Crystal	Case	Theory	Remark	Vacancy formation energy (relative to N2 at 0 K, uncorrected) [eV]
short-circuited Al(111)/wurtzite Al0.67Sc0.33N(0001)/Al(111) capacitor	8 cation planes thick, ordered alloy with zigzag chains of the rarer cation, fcc Al strained to fit the film, abrupt single-domain model, polarized from bottom to top, with one N vacancy in the outermost layer at the top interface, one per 55 Å², neutral cell	PBEsol with a finer k-mesh on r2SCAN+rVV10 geometries	not checked against measurements; an electrode reconstructed	3.58